Relaxed structures from a DFT study of these cases:
- B on Si's site with added H near the interface of pseudomorphic Si0.75Ge0.25 on Si(001)
- B on Si's site near the interface of pseudomorphic Si0.75Ge0.25 on Si(001)

They can include metastable forms and reference structures, such as a clean host or a free molecule. Learned potentials proposed many of the starting structures, and made any amorphous part.

A periodic cell (BGe30HSi209), relaxed in HSE06:
241
Lattice="12.174 0 0 0 12.174 0 0 0 32.9198" pbc="T T T"
Si 7.915 0.599 0.686
Si 11.563 1.855 0.691
Si 3.037 3.031 0.709
Si 6.679 4.288 0.687
Ge 10.343 5.474 0.714
Si 1.829 6.684 0.707
Si 5.469 7.927 0.704
Ge 9.12 9.136 0.713
Ge 0.63 10.307 0.689
Si 4.27 11.565 0.715
Ge 0.013 0.025 2.088
Si 3.659 1.214 2.081
Ge 7.31 2.443 2.083
Si 10.968 3.631 2.107
Si 2.405 4.848 2.059
Si 6.107 6.11 2.053
Si 9.752 7.309 2.121
Si 1.232 8.477 2.109
Si 4.858 9.738 2.088
Si 8.47 10.979 2.089
Ge 4.249 5.494 3.438
Si 7.912 6.708 3.438
Si 1.866 0.608 3.47
Si 5.47 1.793 3.464
Si 9.164 3.026 3.482
Si 0.603 4.273 3.461
Si 11.583 7.891 3.479
Si 3.042 9.133 3.467
Si 6.671 10.35 3.465
Ge 10.306 11.566 3.501
Si 6.089 -0.001 4.844
Si 3.611 7.315 4.843
Si 7.299 8.512 4.794
Si 10.977 9.705 4.833
Si 2.47 10.971 4.827
Si 9.719 1.241 4.903
Ge 1.209 2.432 4.874
Ge 4.869 3.622 4.881
Ge 8.535 4.877 4.859
Si 0.006 6.074 4.861
Si 7.886 0.633 6.233
Si 1.824 6.675 6.229
Ge 5.481 7.876 6.208
Ge 9.141 9.069 6.211
Ge 0.625 10.363 6.229
Si 4.263 11.611 6.207
Si 11.534 1.823 6.28
Si 3.03 3.045 6.291
Si 6.709 4.247 6.269
Si 10.386 5.46 6.26
Si 0.005 0.025 7.649
Si 3.656 1.22 7.626
Si 7.305 2.434 7.627
Si 10.959 3.648 7.65
Si 2.43 4.872 7.631
Si 6.082 6.045 7.633
Si 9.73 7.239 7.635
Si 1.21 8.489 7.588
Ge 4.883 9.778 7.605
Ge 8.54 10.963 7.624
Si 1.836 0.63 9.001
Si 5.477 1.85 8.985
Si 9.125 3.026 9.006
Si 0.616 4.263 9.012
Si 4.263 5.437 8.997
Si 7.905 6.64 8.984
Ge 11.568 7.901 9.024
Ge 3.008 9.129 9.008
Si 6.712 10.332 9.015
Si 10.384 11.563 9.027
Ge 6.121 0.018 10.375
Si 9.747 1.204 10.364
Si 1.254 2.454 10.372
Si 4.868 3.637 10.39
Si 8.486 4.84 10.366
Si 0.046 6.063 10.415
Ge 3.659 7.255 10.425
Ge 7.307 8.478 10.406
Si 10.958 9.755 10.422
Si 2.368 10.974 10.373
Ge 10.322 5.506 11.746
Si 7.969 0.603 11.774
Ge 11.591 1.795 11.76
Si 3.043 3.074 11.772
Si 6.678 4.268 11.764
Si 1.834 6.647 11.837
Si 5.492 7.828 11.834
Si 9.141 9.149 11.787
Si 0.61 10.334 11.784
Ge 4.226 11.544 11.753
Si 3.555 1.214 13.113
Si 7.38 2.461 13.09
Si 1.242 8.514 13.137
Ge 10.954 3.661 13.193
Si 2.496 4.855 13.226
Si 6.059 6.019 13.232
Si 9.696 7.333 13.154
Ge 4.876 9.688 13.195
Si 8.539 10.961 13.161
Si 0.014 12.13 13.175
Ge 5.551 1.589 14.352
Si 1.819 0.573 14.549
Si 0.651 4.252 14.534
Si 7.903 6.689 14.533
Ge 11.553 7.94 14.523
Si 6.742 10.326 14.548
Si 10.357 11.554 14.528
Si 9.093 3.084 14.566
Si 3.02 9.082 14.568
Si 4.306 5.345 14.704
H 5.18 2.878 15.386
Ge 9.743 1.228 15.918
Ge 1.302 2.451 15.947
Si 8.433 4.876 15.935
Ge 12.172 6.062 15.943
Si 3.655 7.268 15.921
Si 7.309 8.504 15.917
Si 10.945 9.771 15.933
Si 2.437 10.93 15.909
Si 6.112 12.095 15.963
B 4.8 3.903 16.097
Si 3.233 3.166 17.213
Si 6.505 4.277 17.195
Si 7.896 0.624 17.317
Si 11.594 1.851 17.315
Si 10.281 5.459 17.294
Si 1.848 6.71 17.321
Si 5.466 7.931 17.279
Si 9.123 9.137 17.283
Si 0.605 10.368 17.284
Si 4.239 11.574 17.287
Si 3.674 1.286 18.599
Si 7.247 2.494 18.601
Si 2.454 4.873 18.649
Si 6.071 6.098 18.634
Si 9.73 7.309 18.645
Si 1.215 8.543 18.649
Si 4.863 9.754 18.646
Si 0.003 0.014 18.654
Si 10.941 3.663 18.66
Si 8.511 10.96 18.655
Si 1.847 0.648 19.974
Si 5.478 1.835 20.005
Si 9.092 3.056 19.98
Si 0.612 4.273 19.996
Si 4.259 5.504 20.018
Si 7.899 6.702 19.997
Si 11.561 7.922 20.001
Si 3.039 9.15 20.01
Si 6.686 10.356 20.013
Si 10.344 11.574 20.005
Si 9.717 1.233 21.349
Si 2.44 10.991 21.35
Si 6.085 0.013 21.368
Si 1.214 2.449 21.358
Si 4.866 3.666 21.364
Si 8.513 4.879 21.359
Si 0.003 6.098 21.359
Si 3.647 7.325 21.375
Si 7.295 8.525 21.365
Si 10.951 9.747 21.364
Si 7.909 0.615 22.727
Si 11.553 1.839 22.708
Si 3.038 3.058 22.722
Si 6.692 4.269 22.725
Si 10.346 5.486 22.714
Si 1.82 6.712 22.728
Si 5.473 7.926 22.732
Si 9.124 9.137 22.723
Si 0.609 10.369 22.711
Si 4.258 11.581 22.726
Si 12.164 0.015 24.075
Si 3.646 1.232 24.084
Si 7.301 2.443 24.085
Si 10.953 3.661 24.079
Si 2.43 4.882 24.084
Si 6.084 6.095 24.087
Si 9.737 7.31 24.08
Si 1.213 8.542 24.08
Si 4.866 9.754 24.087
Si 8.518 10.963 24.086
Si 1.817 0.622 25.439
Si 5.474 1.834 25.444
Si 9.129 3.05 25.443
Si 0.604 4.271 25.442
Si 4.257 5.486 25.444
Si 7.913 6.701 25.444
Si 11.562 7.925 25.441
Si 3.039 9.143 25.443
Si 6.692 10.357 25.447
Si 10.345 11.574 25.444
Si 6.081 0.008 26.806
Si 9.737 1.226 26.808
Si 1.213 2.446 26.805
Si 4.866 3.659 26.804
Si 8.518 4.873 26.805
Si 12.17 6.097 26.803
Si 3.648 7.314 26.8
Si 7.304 8.527 26.803
Si 10.953 9.748 26.805
Si 2.429 10.97 26.801
Si 7.907 0.615 28.166
Si 11.564 1.835 28.169
Si 3.042 3.051 28.165
Si 6.691 4.263 28.167
Si 10.344 5.481 28.164
Si 1.824 6.704 28.163
Si 5.476 7.916 28.159
Si 9.128 9.138 28.166
Si 0.608 10.355 28.163
Si 4.254 11.573 28.166
Si 0.003 0.006 29.525
Si 3.65 1.226 29.53
Si 7.297 2.437 29.53
Si 10.954 3.659 29.534
Si 2.434 4.878 29.524
Si 6.076 6.089 29.523
Si 9.731 7.306 29.521
Si 1.219 8.53 29.525
Si 4.87 9.741 29.517
Si 8.518 10.965 29.528
Si 1.827 0.612 30.891
Si 5.473 1.83 30.899
Si 9.123 3.043 30.889
Si 0.615 4.268 30.888
Si 4.254 5.483 30.895
Si 7.901 6.7 30.879
Si 11.562 7.911 30.873
Si 3.053 9.128 30.885
Si 6.689 10.353 30.884
Si 10.35 11.577 30.882
Si 8.493 4.869 32.235
Si 0.018 6.1 32.243
Si 7.273 8.518 32.238
Si 10.952 9.737 32.217
Si 2.474 10.962 32.237
Si 6.085 -0.001 32.257
Si 9.742 1.221 32.257
Si 1.219 2.44 32.252
Si 4.855 3.656 32.261
Si 3.649 7.306 32.264

A periodic cell (BGe30HSi209), relaxed in HSE06:
241
Lattice="12.174 0 0 0 12.174 0 0 0 32.9198" pbc="T T T"
Si 7.914 0.6 0.685
Si 11.563 1.857 0.691
Si 3.037 3.033 0.71
Si 6.678 4.29 0.687
Ge 10.343 5.476 0.714
Si 1.829 6.685 0.708
Si 5.468 7.928 0.705
Ge 9.12 9.137 0.713
Ge 0.63 10.308 0.689
Si 4.269 11.566 0.714
Ge 0.012 0.027 2.088
Si 3.658 1.217 2.08
Ge 7.31 2.446 2.082
Si 10.97 3.635 2.107
Si 2.405 4.851 2.061
Si 6.106 6.112 2.054
Si 9.751 7.312 2.122
Si 1.23 8.479 2.11
Si 4.854 9.741 2.088
Si 8.469 10.982 2.088
Ge 4.247 5.501 3.44
Si 7.91 6.715 3.438
Si 1.863 0.615 3.469
Si 5.468 1.8 3.462
Si 9.164 3.033 3.479
Si 0.602 4.28 3.464
Si 11.581 7.897 3.48
Si 3.037 9.141 3.47
Si 6.666 10.358 3.462
Ge 10.303 11.573 3.5
Si 6.086 0.008 4.841
Si 3.608 7.325 4.845
Si 7.292 8.522 4.791
Si 10.972 9.713 4.833
Si 2.463 10.981 4.829
Si 9.718 1.25 4.9
Ge 1.207 2.439 4.875
Ge 4.867 3.63 4.88
Ge 8.533 4.883 4.857
Si 0.005 6.083 4.864
Si 7.883 0.649 6.227
Si 1.821 6.692 6.234
Ge 5.478 7.891 6.211
Ge 9.13 9.085 6.208
Ge 0.614 10.379 6.232
Si 4.259 11.626 6.204
Si 11.531 1.831 6.28
Si 3.028 3.055 6.291
Si 6.706 4.257 6.268
Si 10.383 5.468 6.259
Si 3.654 1.232 7.627
Si 7.301 2.446 7.628
Si 2.426 4.885 7.63
Si 6.079 6.057 7.631
Si 9.716 7.251 7.624
Si 1.208 8.511 7.593
Ge 4.88 9.797 7.604
Ge 8.538 10.986 7.619
Si 12.165 0.037 7.66
Si 10.956 3.655 7.65
Si 1.832 0.639 8.999
Si 5.474 1.862 8.988
Si 9.122 3.034 9.007
Si 0.613 4.272 9.01
Si 4.259 5.45 8.993
Si 7.901 6.649 8.985
Ge 11.547 7.929 9.006
Ge 3.004 9.169 9.014
Si 6.708 10.37 9.008
Si 10.364 11.59 9.044
Ge 6.116 0.04 10.392
Si 9.712 1.225 10.396
Si 1.252 2.458 10.371
Si 4.863 3.653 10.389
Si 8.482 4.844 10.367
Si 0.013 6.085 10.383
Ge 3.656 7.28 10.406
Ge 7.32 8.515 10.376
Si 10.947 9.772 10.422
Si 2.382 11.013 10.402
Ge 10.318 5.511 11.749
Si 7.927 0.653 11.828
Ge 11.587 1.8 11.756
Si 3.051 3.048 11.77
Si 6.685 4.243 11.765
Si 1.795 6.699 11.781
Si 5.493 7.902 11.789
Si 9.133 9.17 11.793
Si 0.603 10.355 11.777
Ge 4.226 11.624 11.799
Si 2.397 4.865 13.12
Si 6.133 6.086 13.131
Si 1.229 8.536 13.131
Si 3.641 1.285 13.219
Si 7.275 2.465 13.196
Ge 10.956 3.659 13.191
Si 9.69 7.341 13.152
Ge 4.881 9.733 13.192
Si 8.526 10.982 13.166
Si 0.009 12.14 13.176
Si 4.195 5.68 14.384
Si 1.827 0.585 14.525
Si 9.088 3.079 14.548
Si 0.645 4.25 14.548
Ge 11.548 7.948 14.52
Si 3.01 9.133 14.549
Si 10.353 11.561 14.529
Si 7.907 6.702 14.553
Si 6.73 10.376 14.564
Ge 5.436 1.957 14.695
H 4.559 4.454 15.359
Ge 9.736 1.231 15.923
Ge 1.307 2.432 15.947
Si 8.443 4.857 15.93
Ge 12.164 6.065 15.937
Si 3.632 7.342 15.938
Si 7.306 8.533 15.91
Si 10.943 9.775 15.932
Si 2.434 10.958 15.913
Si 6.088 12.173 15.936
B 4.954 3.443 16.128
Si 3.259 3.055 17.227
Si 6.55 4.173 17.199
Si 7.893 0.587 17.317
Si 11.596 1.836 17.313
Si 10.284 5.445 17.295
Si 1.846 6.676 17.318
Si 5.491 7.901 17.278
Si 9.129 9.122 17.285
Si 0.611 10.353 17.28
Si 4.267 11.543 17.284
Si 3.678 1.211 18.637
Si 7.288 2.437 18.634
Si 2.492 4.823 18.621
Si 6.074 6.032 18.602
Si 9.734 7.292 18.643
Si 1.223 8.521 18.645
Si 4.869 9.72 18.645
Si 10.952 3.646 18.66
Si 8.52 10.937 18.658
Si 0.007 12.17 18.655
Si 1.841 0.612 19.996
Si 5.489 1.807 20.015
Si 9.118 3.033 20.001
Si 0.636 4.25 19.978
Si 4.27 5.476 20.01
Si 7.896 6.669 19.978
Si 11.568 7.901 19.998
Si 3.046 9.124 20.011
Si 6.693 10.329 20.011
Si 10.351 11.553 20.008
Si 0.018 6.073 21.349
Si 9.733 1.207 21.362
Si 1.221 2.431 21.358
Si 4.875 3.642 21.365
Si 8.52 4.861 21.358
Si 3.654 7.297 21.37
Si 7.298 8.494 21.355
Si 10.96 9.726 21.363
Si 2.443 10.958 21.362
Si 6.093 12.158 21.374
Si 7.918 0.593 22.73
Si 11.565 1.821 22.716
Si 3.045 3.04 22.722
Si 6.699 4.251 22.726
Si 10.357 5.468 22.708
Si 1.828 6.69 22.725
Si 5.479 7.903 22.729
Si 9.128 9.112 22.715
Si 0.613 10.343 22.72
Si 4.264 11.558 22.73
Si 3.652 1.213 24.084
Si 7.307 2.424 24.085
Si 10.958 3.646 24.079
Si 2.436 4.863 24.085
Si 6.089 6.076 24.086
Si 9.746 7.291 24.077
Si 1.22 8.518 24.083
Si 4.872 9.731 24.087
Si 8.525 10.939 24.084
Si -0.001 12.169 24.08
Si 1.824 0.606 25.443
Si 5.479 1.819 25.444
Si 9.133 3.035 25.443
Si 0.608 4.257 25.443
Si 4.262 5.471 25.445
Si 7.92 6.685 25.441
Si 11.566 7.908 25.442
Si 3.045 9.126 25.445
Si 6.698 10.339 25.446
Si 10.35 11.557 25.444
Si 9.741 1.211 26.806
Si 1.217 2.433 26.806
Si 4.87 3.645 26.804
Si 8.521 4.859 26.806
Si 0 6.083 26.805
Si 3.653 7.299 26.802
Si 7.31 8.512 26.803
Si 10.959 9.733 26.806
Si 2.436 10.954 26.803
Si 6.086 12.167 26.805
Si 7.91 0.605 28.165
Si 11.567 1.825 28.168
Si 3.045 3.041 28.166
Si 6.693 4.253 28.167
Si 10.346 5.471 28.165
Si 1.828 6.694 28.164
Si 5.481 7.905 28.159
Si 9.132 9.128 28.166
Si 0.612 10.345 28.164
Si 4.259 11.563 28.167
Si 3.652 1.218 29.53
Si 7.299 2.428 29.53
Si 10.957 3.65 29.534
Si 2.437 4.87 29.525
Si 6.079 6.08 29.524
Si 9.734 7.297 29.522
Si 1.222 8.521 29.525
Si 4.874 9.731 29.517
Si 8.522 10.957 29.528
Si 0.006 12.172 29.524
Si 1.828 0.608 30.891
Si 5.474 1.826 30.899
Si 9.124 3.038 30.89
Si 0.616 4.263 30.888
Si 4.256 5.479 30.895
Si 7.902 6.695 30.88
Si 11.564 7.906 30.874
Si 3.055 9.123 30.885
Si 6.691 10.348 30.884
Si 10.352 11.572 30.882
Si 8.494 4.866 32.235
Si 0.02 6.097 32.243
Si 7.273 8.515 32.239
Si 10.953 9.734 32.217
Si 2.475 10.959 32.237
Si 9.743 1.218 32.257
Si 1.22 2.437 32.252
Si 4.856 3.653 32.262
Si 3.649 7.303 32.265
Si 6.086 12.17 32.256

A periodic cell (BGe30HSi209, charge -1, net moment 1 μB), relaxed in HSE06:
241
Lattice="12.174 0 0 0 12.174 0 0 0 32.9198" pbc="T T T"
Si 7.912 0.6 0.687
Si 11.561 1.856 0.693
Si 3.034 3.032 0.711
Si 6.676 4.289 0.689
Ge 10.34 5.475 0.716
Si 1.827 6.685 0.708
Si 5.466 7.928 0.706
Ge 9.118 9.136 0.715
Ge 0.627 10.308 0.691
Si 4.268 11.566 0.716
Ge 0.011 0.027 2.092
Si 3.657 1.216 2.083
Ge 7.308 2.445 2.086
Si 10.967 3.633 2.112
Si 2.404 4.851 2.063
Si 6.104 6.112 2.057
Si 9.749 7.311 2.126
Si 1.229 8.478 2.113
Si 4.854 9.74 2.092
Si 8.468 10.981 2.092
Ge 4.247 5.497 3.444
Si 7.909 6.711 3.443
Si 1.864 0.611 3.474
Si 5.467 1.795 3.467
Si 9.162 3.028 3.486
Si 0.602 4.278 3.467
Si 11.58 7.894 3.485
Si 3.037 9.137 3.474
Si 6.668 10.353 3.469
Ge 10.303 11.569 3.507
Si 6.086 0.002 4.849
Si 7.295 8.516 4.801
Si 10.974 9.708 4.841
Si 2.465 10.976 4.836
Si 9.716 1.244 4.91
Ge 1.208 2.436 4.88
Ge 4.868 3.625 4.886
Ge 8.532 4.88 4.865
Si 0.005 6.079 4.87
Si 3.61 7.321 4.85
Si 7.882 0.638 6.241
Si 1.824 6.686 6.24
Ge 5.478 7.883 6.22
Ge 9.136 9.077 6.22
Ge 0.618 10.371 6.241
Si 4.261 11.617 6.214
Si 11.533 1.828 6.285
Si 3.03 3.05 6.298
Si 6.707 4.251 6.277
Si 10.384 5.464 6.267
Si 3.656 1.226 7.635
Si 7.3 2.438 7.638
Si 2.432 4.879 7.639
Si 6.079 6.049 7.642
Si 9.727 7.244 7.641
Si 1.214 8.502 7.605
Ge 4.88 9.787 7.618
Ge 8.534 10.971 7.638
Si 12.17 0.035 7.664
Si 10.958 3.651 7.658
Si 1.835 0.632 9.008
Si 5.474 1.856 9.001
Si 9.123 3.03 9.014
Si 0.618 4.265 9.017
Si 4.263 5.44 9.01
Si 7.904 6.644 8.992
Ge 11.565 7.91 9.029
Ge 3.01 9.149 9.034
Si 6.706 10.345 9.032
Si 10.37 11.585 9.047
Ge 6.113 0.026 10.4
Si 9.712 1.217 10.401
Si 1.258 2.455 10.376
Si 4.864 3.643 10.41
Si 8.481 4.841 10.372
Si 0.048 6.068 10.415
Ge 3.663 7.263 10.435
Ge 7.304 8.485 10.412
Si 10.958 9.769 10.423
Si 2.385 11.002 10.407
Ge 10.324 5.51 11.741
Si 7.925 0.647 11.832
Ge 11.589 1.795 11.756
Si 3.04 3.053 11.79
Si 6.688 4.259 11.779
Si 1.834 6.648 11.839
Si 5.494 7.837 11.849
Si 9.139 9.174 11.785
Si 0.611 10.34 11.788
Ge 4.227 11.601 11.811
Si 9.707 7.353 13.132
Si 1.252 8.518 13.139
Si 3.641 1.275 13.209
Si 7.258 2.462 13.185
Ge 10.957 3.662 13.187
Si 2.503 4.853 13.217
Si 6.062 6.014 13.232
Ge 4.882 9.707 13.201
Si 8.521 10.976 13.168
Si 0.013 12.132 13.177
Si 1.834 0.569 14.527
Si 9.081 3.065 14.53
Si 0.657 4.242 14.528
Si 7.917 6.714 14.512
Ge 11.559 7.943 14.515
Si 10.35 11.558 14.525
Si 3.036 9.063 14.573
Si 6.72 10.387 14.57
Ge 5.399 2.027 14.691
Si 4.33 5.266 14.703
Si 6.066 0.041 15.912
Ge 9.726 1.229 15.918
Ge 1.295 2.429 15.939
B 4.831 3.672 15.927
Si 8.48 4.881 15.89
Ge 0.005 6.057 15.931
Si 3.675 7.218 15.902
Si 7.299 8.527 15.906
Si 10.944 9.771 15.927
Si 2.445 10.925 15.902
H 6.614 5.664 16.134
Si 3.268 3.119 17.146
Si 6.428 4.285 17.084
Si 7.87 0.609 17.302
Si 11.586 1.842 17.304
Si 10.293 5.455 17.296
Si 1.862 6.694 17.308
Si 5.469 7.904 17.272
Si 9.119 9.134 17.273
Si 0.61 10.36 17.272
Si 4.259 11.568 17.272
Si 0.002 0.005 18.644
Si 3.668 1.268 18.581
Si 7.261 2.492 18.575
Si 2.476 4.832 18.603
Si 6.046 6.062 18.627
Si 9.722 7.305 18.636
Si 1.217 8.529 18.634
Si 4.861 9.74 18.625
Si 8.507 10.957 18.642
Si 10.943 3.651 18.655
Si 1.847 0.64 19.965
Si 5.478 1.835 19.977
Si 9.089 3.05 19.971
Si 0.629 4.26 19.969
Si 4.243 5.486 20.015
Si 7.886 6.679 19.978
Si 11.56 7.912 19.987
Si 3.039 9.142 19.996
Si 6.681 10.345 19.997
Si 10.341 11.566 19.993
Si 6.082 0.01 21.346
Si 9.715 1.225 21.338
Si 1.213 2.44 21.346
Si 0.009 6.083 21.339
Si 7.289 8.511 21.346
Si 2.437 10.981 21.339
Si 4.863 3.651 21.354
Si 8.512 4.87 21.35
Si 3.639 7.315 21.363
Si 10.949 9.739 21.352
Si 7.905 0.608 22.712
Si 11.551 1.832 22.698
Si 3.036 3.047 22.713
Si 6.688 4.261 22.715
Si 10.349 5.476 22.7
Si 1.816 6.704 22.719
Si 5.47 7.915 22.718
Si 9.12 9.125 22.707
Si 0.607 10.361 22.701
Si 4.258 11.574 22.711
Si 12.162 0.008 24.066
Si 3.644 1.222 24.076
Si 7.299 2.434 24.075
Si 10.951 3.654 24.07
Si 2.428 4.874 24.075
Si 6.081 6.087 24.076
Si 9.737 7.301 24.067
Si 1.209 8.535 24.072
Si 4.864 9.746 24.073
Si 8.514 10.954 24.072
Si 1.815 0.614 25.433
Si 5.472 1.827 25.436
Si 9.126 3.044 25.435
Si 0.602 4.264 25.435
Si 4.254 5.48 25.437
Si 7.912 6.694 25.433
Si 11.558 7.919 25.434
Si 3.037 9.137 25.434
Si 6.689 10.35 25.437
Si 10.341 11.567 25.434
Si 6.079 0.002 26.799
Si 9.734 1.22 26.8
Si 1.211 2.44 26.799
Si 4.864 3.653 26.797
Si 8.515 4.867 26.798
Si 12.167 6.092 26.797
Si 3.646 7.309 26.794
Si 7.303 8.521 26.795
Si 10.95 9.743 26.799
Si 2.427 10.963 26.795
Si 7.905 0.611 28.16
Si 11.562 1.831 28.163
Si 3.04 3.047 28.16
Si 6.688 4.259 28.162
Si 10.341 5.477 28.159
Si 1.822 6.7 28.158
Si 5.475 7.912 28.153
Si 9.125 9.135 28.161
Si 0.605 10.351 28.158
Si 4.252 11.569 28.161
Si 0.001 0.003 29.521
Si 3.648 1.223 29.527
Si 7.295 2.433 29.527
Si 10.952 3.655 29.53
Si 2.432 4.875 29.52
Si 6.074 6.086 29.52
Si 9.729 7.303 29.518
Si 1.217 8.526 29.521
Si 4.868 9.737 29.513
Si 8.516 10.962 29.525
Si 1.824 0.61 30.889
Si 5.47 1.828 30.897
Si 9.12 3.041 30.888
Si 0.612 4.266 30.886
Si 4.252 5.481 30.893
Si 7.898 6.698 30.878
Si 11.559 7.909 30.872
Si 3.051 9.126 30.883
Si 6.686 10.351 30.882
Si 10.348 11.575 30.881
Si 8.491 4.868 32.235
Si 0.016 6.099 32.243
Si 7.27 8.517 32.239
Si 10.95 9.736 32.217
Si 2.472 10.961 32.237
Si 9.74 1.22 32.257
Si 1.217 2.439 32.252
Si 4.853 3.655 32.261
Si 3.646 7.306 32.264
Si 6.083 12.172 32.256
